Calculated properties

compound  space group  system  method  remark  result
copper phosphide Cu₈P  I4/mmm  (100)-oriented surface, thickness t = 11.3 Å  vdW-DF2  -  vacuum work function 4.5 eV
W-Fe-Al compound WFe₅Al₄  P4/mmm  -  r²SCAN  doubtful: it relaxed to a cell whose proportions differ from the given one's by over 8%; without LO-TO splitting  top zone-centre optical mode 369 1/cm